Computed values

We ran SevenNet-0 (machine-learned potential) on Zr4CdSiC2 (space group #187) (remark: without LO-TO splitting) and found that its top optical phonon is 482 cm-1.